First-principles data

According to PBEsol+D3, Ga2GeO5 (Pnnm) (remark: doubtful: it includes the strain energy of another functional's geometry) has a ΔH_f of -1.82 eV atom⁻¹.
At the r²SCAN+D3(BJ) level, Ag2SbF8 (C2/m) (remark: doubtful: it includes the strain energy of another functional's geometry) shows a ΔH_f of -1.95 eV atom⁻¹.
According to AM05, Ca4CdCu3O8 (I4/mmm) (remark: doubtful: it includes the strain energy of another functional's geometry) has a ΔH_f of -1.82 eV atom⁻¹.
At the PBEsol level, LiLaPd (P-62m) shows a ΔH_f of -0.51 eV atom⁻¹.
According to PBEsol, TaNb3S10 (P1) has a ΔH_f of -0.76 eV atom⁻¹.
At the BEEF-vdW level, Ba3NiRu2Ir3As6 (F222) (remark: doubtful: it includes the strain energy of another functional's geometry) shows a ΔH_f of -0.65 eV atom⁻¹.
According to HSE06, PtNiAl2 (Fm-3m) (remark: doubtful: it includes the strain energy of another functional's geometry) has a ΔH_f of -0.94 eV atom⁻¹.
According to r²SCAN+rVV10, PtNiZn3 (C2/c) has a ΔH_f of -0.37 eV atom⁻¹.
According to r2SCAN, HfAg3 (P4/nmm) has a ΔH_f of -0.03 eV atom⁻¹.
At the PET-MAD-S 1.6 (machine-learned potential) level, Sr2Pd (I4/mcm) shows a ΔH_f of -0.40 eV atom⁻¹.
At the PBEsol level, Y8TeSeS6 (Immm) shows a ΔH_f of -1.99 eV atom⁻¹.
At the r²SCAN-L level, Mg2Cd2ZnTe5 (I-4m2) (remark: doubtful: it includes the strain energy of another functional's geometry) shows a ΔH_f of -0.71 eV atom⁻¹.
At the SG4 level, Ta12Sn3Au (Fm-3) shows a ΔH_f of -0.09 eV atom⁻¹.
According to HSE06, HgZn3Te4 (Pmm2) has a ΔH_f of -0.52 eV atom⁻¹.
According to PET-OMat-S (machine-learned potential), TiZnBi (I4/mmm) has a ΔH_f of -0.15 eV atom⁻¹.
At the r2SCAN level, Ca2Ti2S5O (Fmm2) shows a ΔH_f of -1.99 eV atom⁻¹.